Calculated properties

compound & space group & system & theory & formation energy [eV/atom] \\
\hline
Bi4Cu4W7O29(SeO3) & P1 & - & HSE06 hybrid DFT & -1.60 \\
P₂Sr & P2₁/c & - & r2SCAN meta-GGA & -0.95 \\
Al₃C₄Zr₂ & P6₃/mmc & treated as non-magnetic & r2SCAN meta-GGA & -0.61 \\
Br₄LiTe & Cccm & treated as non-magnetic & r²SCAN+rVV10 & -0.79 \\
BaS₄SiSr & P2₁/c & - & r2SCAN meta-GGA & -1.85 \\
K₆Se₄Zn & P6₃mc & - & r²SCAN+rVV10 & -1.28 \\
Ge₃O₇ & P1 & treated as non-magnetic & r2SCAN meta-GGA & -1.43 \\
Li₂NiO₈Sn₃ & R3̄m & - & r²SCAN+U & -1.93 \\